{"compound": "1T-niobium disulfide", "system": "substitutional Se impurity at the S site, 12.5% Se substitution", "method": "HSE06+D3(BJ)", "density of electronic states g(E) within roughly 0.4 eV on either side of the Fermi level [states/eV per atom]": 0.397}